the reaction CH2OH* → CHOH* + H* on Al/Ir-terminated IrAl(110); harmonic transition-state theory on optB88-vdW//rev-vdW-DF2 (remark: the same calculation in rev-vdW-DF2 missed its lab check on barriers); 200 °C forward rate constant, log10(k/s⁻¹) 6.1; 300 °C forward rate constant, log10(k/s⁻¹) 7.2; 400 °C forward rate constant, log10(k/s⁻¹) 8.0; log10(k_rev/s⁻¹) at 300 °C, per site at unit coverages 3.8
AlAs, C(As), charge -1; PBEsol (partly with r2SCAN force constants) + T-matrix (remark: not checked against measurements; the defect's scattering is probably a little low; a weak resonance can come from the cell's size); resonant frequency of phonon–defect scattering 4.2 THz
gas-phase dissociation HfH(NMe2)3 → HfH(NMe2)2 + NMe2; PBE0-D3(BJ)//ωB97X-D3(BJ) (remark: not checked against measurements); bond dissociation energy at 0 K 4.12 eV
vacuum-separated Hf₀.₅Zr₀.₅O₂ (110) slab containing 3 cation planes and constructed from the tetragonal structure (space group P42/nmc), indexed on a 3.6 × 3.6 × 5.2 Å cell, Hf and Zr in alternate planes, bare; one-shot HSE06 on r2SCAN+rVV10 orbitals and geometries (remark: not checked against measurements; the film left that phase as it relaxed, and what it became depends on the search; the k-mesh can miss a band edge); VBM depth below the mean vacuum level of the two faces 8.32 eV; mean of the top- and bottom-surface EAs 2.71 eV; calculated band gap (counting any surface states) 5.6 eV